Simulation summary

When CaNbN2 (R-3m) is calculated with r2SCAN meta-GGA, the bulk modulus B0 is 206 GPa.
We ran a photodiode's simulation (drift-diffusion, with HSE06's gap and AMSET on r²SCAN's bands) on Al1 N1 O2 Zn2 (Cmc2_1) (remark: for evenly absorbed light, since the calculation absorbs none) and found that its photodiode f_3dB is 20.16 GHz and its photodiode saturation current density is 5535.6 A/cm².
We ran r²SCAN+rVV10 on a K3 Sb1 Se4(11-20) slab (R3c) and found that its E_surf is 0.32 J m⁻².
We ran r²SCAN+rVV10 on Ba2Sn2Bi (Cmmm) and found that its median-to-maximum ratio of the plasma frequencies along the three principal axes is 0.99, its solar absorptance αs (flat surface) is 54 %, its light transmittance τv of a layer of thickness 10 nm under daylight illumination is 29 %, its LSPR quality factor −ε′/ε″ (λ = 1550 nm) is 0.00, its optical reflectivity at a wavelength of 1550 nm is 51 % and its reflectivity difference ΔR between polarisations at λ = 1550 nm is 16 points.
We ran DD-r²SCANH with spin-orbit coupling on sphalerite (ZnS) and found that its computed band gap is 3.91 eV. As measured, it has a band gap of 3.54 eV (sphalerite, 298 K).
When Ge4 Y5 (Cmce) is calculated with r2SCAN meta-GGA, the bulk modulus B0 is 75 GPa.
When Cl6 Mg2 V1 (C2/m) is calculated with r²SCAN+U+rVV10 (remark: without scattering by spins), the κph,a (300 K, r2SCAN+U BTE) is 4.84 W/(m·K), the r2SCAN+U phonon thermal conductivity in the b direction at 300 K from the Boltzmann transport equation is 11.20 W/(m·K), the c-axis lattice thermal conductivity at 300 K from the Boltzmann transport equation with r2SCAN+U is 3.95 W/(m·K), the directionally averaged isotopically pure lattice thermal conductivity κ_lat at 300 K from the Boltzmann transport equation with r²SCAN+U is 7.39 W/(m·K) and the largest eigenvalue of the κ_lat tensor (r2SCAN+U+vdW, T = 300 K) is 11.2 W/(m·K).
When BaBS3 (P1) is calculated with r²SCAN+rVV10, the E_f is -1.29 eV/atom.
We ran anisotropic Eliashberg theory in r²SCAN on Ag1 Dy1 Tl2 (I4/mmm) and found that its superconducting transition temperature from anisotropic Eliashberg theory with the r2SCAN functional is 0.4 K.
When the (100) surface of SrPdPb (Pnma) is calculated with r2SCAN meta-GGA, the E_surf is 0.82 J m⁻².
When Nb2 Se9 (P-1) is calculated with strained cells' levels (r²SCAN, without spin-orbit coupling), the hole deformation potential is 0.3 eV.
When the (011) surface plane of ziesite (Cu2V2O7) is calculated with r2SCAN meta-GGA, the ionization potential is 7.70 eV.